At the DD-PBE0 on HSE06 geometries level, Al-site C paired with Al-site C in corundum (alumina) (charge +3, spin 1/2, about C1 symmetry, nucleus: Al with 6 O at 1.81 to 2.19 Å, 1.9 Å from the atom with the most spin) shows a ²⁷Al nuclear quadrupole coupling constant (NQCC) of -5.59 MHz and an atomic spin population (Voronoi partitioning) of -0.004 electrons.

According to HISS, Al on Ga's site near the interface of amorphous Al2O3 on amorphous InGa3Zn2O8 (2.1 Å into the amorphous InGa3Zn2O8 from interface 1, at a site bonded to 4 O) (remark: one site in one model; shallow levels aren't counted) has a Fermi-level-independent charge state in the band gap of amorphous InGa₃Zn₂O₈ of 0.00 e.

According to HSE06 on r2SCAN geometries, a Ga atom (bonded to 4 O; 2.89 Å from the defect) at interstitial H (charge -1; as H on metal; nearest metals Ga at 1.6 Å, In at 1.9 Å, Ga at 2.9 Å, In at 3.3 Å and Ga at 3.4 Å) in amorphous In-Ga-Zn-O (In:Ga:Zn = 2:3:1) (remark: such values missed their lab check; a learned potential made the glass; usually not the lowest form at this charge; includes a lasting rearrangement of the glass) has a C_Q (e²qQ/h) of ⁷¹Ga of 16.7 MHz.

According to HSE06 hybrid DFT, Y-site Si in cubic yttrium oxide [#206] (Y site with O coordination number 6 and average bond distance 2.28 Å, supercell moment 0 μB for charge +1, 1 μB for charge 0) (remark: one charge is never the lowest (negative U); the host also self-traps holes; such values missed their lab check) has a FWHM at 0 K of the luminescence from hole capture by a centre of charge 0 of 0.53 eV.

At the LAK on r2SCAN geometries level, an O atom (bonded to 2 Ga and 2 Zn; 3.51 Å from the defect) at interstitial H (charge -1; as H on metal; nearest metals Ga at 1.6 Å, Zn at 2.3 Å, Zn at 2.4 Å, Ga at 2.7 Å and Zn at 3.1 Å) in amorphous In-Ga-Zn-O (In:Ga:Zn = 1:3:2) (remark: such values missed their lab check; a learned potential made the glass; usually not the lowest form at this charge) shows a NQCC C_Q for ¹⁷O of 3.30 MHz.

At the PBEsol on rescaled r2SCAN geometries level, an isolated 1.06 nm thick (011̄2) slab of Al3 Pt2 [#164] (15-layer slab) shows a N(EF) of 0.272 states/(eV atom).

According to ωB97X-D3(BJ), Co(tmeda)Cl₂ + OH → Co(CH₃N(CH₃)CH₂CHN(CH₃)CH₃)Cl₂ + H₂O in the gas phase (tmeda: tetramethylethylenediamine) has a length of the new oxygen–hydrogen bond in the second reaction product of 0.96 Å, a Mayer bond order of the second product's new oxygen–hydrogen bond of 1.00 and a charge on the oxygen centre in the second product by Hirshfeld partitioning of -0.33 e.

At the r2SCAN+rVV10 level, the etch step (*N)2(*NH)TiF + HCl(g) → (*N)2TiClF···*NH2 (HCl adding across the Ti-N back bond (to *NH); Ti in place of the reacting Si atom) on β-Si3N4(0001) with 6.0 NH2 and 6.0 NH per nm² (1.50 nm² cell) shows a ZPE correction to the reaction energy (separated reactants → product) of 0.18 eV.

At the HSE06 on r2SCAN+rVV10 geometries level, polar orthorhombic (Pca21) HfO2 with Sc on 12.5% of the cation sites and compensating vacancies on 3.12% of the O sites (clamped to the polar phase's (001) plane at 0% biaxial strain, in its own lowest orientation, one quasi-random Hf28Sc4O62 cell) (remark: not checked against measurements) shows a theoretical bandgap energy (counting any defect levels) of 5.44 eV.

According to r2SCAN+rVV10, SiMe3(NHSiMe3) adsorbed on bare GaN(10-10) (coverage 0.55 per nm², reacted: split into Si2C5H16N (on Ga and N) and CH3 (on Ga), 1 Si-C bond opened) (remark: not checked against measurements; other products may be lower) has a reaction energy for chemisorption from the gas, with reaction at the surface (negative = exothermic) of -3.53 eV.

According to r2SCAN meta-GGA, polar orthorhombic (Pca21) HfO₂ with Mg on 6.25% of the cation sites and Nb on 12.5% of the cation sites (stress-free, one SQS (Hf₂₆Nb₄Mg₂O₆₄), homogeneous switching, polar layers become spacers and spacers become polar) (remark: the same calculation in r2SCAN+rVV10 missed its lab check; real films switch at far lower fields) has a forward intrinsic coercive field (maximum-slope estimate from the switching path) of 12.2 MV/cm and an intrinsic Ec from the steepest slope of the path (backward) of 20.3 MV/cm.

At the HSE06 (partly with r2SCAN force constants) + T-matrix and Boltzmann transport level, an Au interstitial in wurtzite aluminum nitride (charge state +1, free-carrier scattering neglected, defect concentration 1 × 10²⁰ cm⁻³, directionally averaged) (remark: the same calculation in r2SCAN missed its lab check on dopants that give free carriers; the defect's scattering is probably a little low; rough, as an atom is too loosely held to be harmonic) shows a κ_lat at 300 K with defect-induced IFC changes alone (defect mass set to zero) of 126 W/m-K.

According to ωB97M-V/SMD//B3LYP-D4, the aqueous etching reaction in which HF acts with H₃PO₄ to split the Si–N bond of SiF₃-N(SiH₃)₂ (a model cluster for Si3N4) (3 additional explicit water molecules, 1 M preassociated etchant, associative pathway) (remark: this method missed its lab check; another of the molecules may react from a side branch more easily; ωB97M-V's Si-N barriers are far below those from measured etch rates) has a gas-phase electronic term ΔE‡_gas of the Gibbs energy of activation at 25 °C of 16.7 kJ/mol, an implicit solvation contribution to the free energy barrier at 25 °C of -44.0 kJ/mol, a zero-point component ΔE_ZPE of the Gibbs activation energy at 25 °C of 0.6 kJ/mol, a thermal correction to ΔH‡ at 25 °C (ZPE not included) of -0.6 kJ/mol and an entropic contribution (−TΔS‡) to the Gibbs free energy of activation at 25 °C of 58.8 kJ/mol.

According to r2SCAN+rVV10, the reaction Hf(hfac)2* + F* + Hhfac(g) → Hf(hfac)3* + HF(g) at a top Hf atom (originally bonded to 6 F; already out on the surface, 6.3 Å from its lattice site) on HfO₂(1̄11) (monoclinic, fluorinated surface, 18.3 F/nm²) (on a reconstructed surface, cell area 1.31 nm²) (remark: not checked against measurements; crowded by its periodic images; the surface has many rebuilt forms, and lower ones may exist; the surface is metastable, as it has a lower form) has a reaction energy ΔE for taking up the ligand of 0.37 eV.

According to r2SCAN meta-GGA, a Cr interstitial in ordered In₀.₅Al₀.₅P [#115] has a Cr–P nearest-neighbour bond length for charge +2 of 2.38 Å.

According to r2SCAN on HSE06 geometries, O-site F paired with O-site N in monoclinic zirconia (charge -1, spin 1/2, on the O site with 4 Zr at a mean 2.21 Å and the O site with 3 Zr at a mean 2.09 Å, about C1 symmetry, nucleus: N with 4 Zr at 2.11 to 2.22 Å, part of the defect, 4.58 Å from the atom with the most spin) has a ¹⁴N nuclear quadrupole coupling constant of 0.45 MHz and an atomic spin population (Voronoi partitioning) of 0.001 electrons.

At the optB86b-vdW on r2SCAN geometries level, vacancy-mediated migration of Co in Al1 Os1 [#221] (replacing aluminum, with an aluminum-site vacancy as its partner) (remark: in the lowest pair an atom of Os has filled the Al vacancy and left its own site empty) shows a Co magnetic moment in the lowest-energy configuration of 0.39 Bohr magnetons.

At the G0W0@ωB97X-D3(BJ)//ωB97X-D3(BJ) level, gaseous ZnEt(OSiMe3) (name: ethyl(trimethylsiloxo)zinc) shows an EB of occupied level 1 (numbered from the HOMO, degenerate levels grouped) of 9.9 eV.

At the HSE06 on r2SCAN geometries level, GaP (F-43m) with Zn on 3.12% of the Ga sites (7.7×10²⁰ cm⁻³) (periodic array of neutral dopants, at the undoped r2SCAN lattice, no spin-orbit coupling) (remark: this method missed its lab check) shows an optical effective mass of holes m*_opt of 0.452 m0 and a bare plasma frequency ωp of 1.53 eV.

According to PBEsol ΔSCF on r2SCAN+rVV10 geometries, an O atom (in CHO2; bonded to C; accepting an H bond from O) of reacted HCOOH (split into CHO2 (on La) and H (on O)) on (0001) face of hexagonal-phase La₂O₃ after hydroxylation, with OH at an areal density of 10.0 nm⁻² (at a coverage of 0.83/nm²) (remark: its lab check passed, but had no case like this; one of several forms of this termination; the surface is metastable, as it has a lower form; other products may be lower; a little less sure, as it converged slowly) has a BE(O 1s) relative to E_vac of the surface prior to adsorption (single-line experimental calibration) of 535.26 eV.

According to transition-state theory on r2SCAN+rVV10, a single Si adatom on uncoated InP(110) (remark: this method missed its lab check on barriers; the adatom is metastable, as it's lower once it enters or rearranges the surface; a lower route may have been missed) has a single-path hopping rate in the second most favorable direction at 25 °C of 0.48 s⁻¹, a single-path hopping rate in the second most favorable direction at 100 °C of 220 s⁻¹, a single-path hopping rate in the second most favorable direction at 250 °C of 230000 s⁻¹ and a single-path hopping rate in the second most favorable direction at 400 °C of 1.1e+07 s⁻¹.

At the rev-vdW-DF2 level, an ordered monolayer of the carboxylic acid C12H24O3 (R-COOH → RCOO* + H*, R = 11-hydroxyundecyl, H* on a surface anion) on bare rutile SnO₂(110) (3.11 molecules/nm², 2 per cell) (remark: not checked against measurements; sensitive to the slab's thickness) shows an average reaction energy per adsorbate (uncoated surface and gas as reference, negative = favourable) of -3.22 eV and a reaction energy per unit area relative to the uncoated surface and gas-phase molecules (negative = favorable) of -10.0 eV/nm².

According to PBEsol ΔSCF on r2SCAN+rVV10 geometries, a surface Ta atom (bonded to 3 N, and to Cl of the adsorbate; level with the adsorbate-free surface's top heavy atom; one of 6 alike) beside reacted MoCl5 (split into Cl2Mo (on Ta) and 3 × Cl (on Ta)) on bare θ-TaN(0001), ending in Ta (at a coverage of 1.12/nm²) (remark: its lab check passed, but had no case like this; the surface is metastable, as it has a lower form; other products may be lower) has a ΔEB(Ta 4f7/2) relative to the substrate line of -0.44 eV.

At the HSE06 hybrid DFT level, Si-site Sc paired with Si-site vanadium in 4H-silicon carbide (4H polytype, charge +1, spin 1/2, on the quasi-cubic site of Si and the quasi-cubic site of Si, about C1 symmetry, nucleus: C with 4 Si at 1.88 to 1.90 Å, 2.81 Å from the atom with the most spin, the lower in isotropic coupling's size of 2 such) shows a ¹³C Fermi contact term a of 14.8 MHz, an axial component b of the carbon-13 hyperfine tensor (A∥ = a + 2b) of 7.50 MHz, an atomic spin population (Voronoi partitioning) of 0.067 electrons, a site-projected net spin of s character (PAW sphere) of 0.003 electrons and an atomic p spin population ρp (PAW sphere) of 0.040 electrons.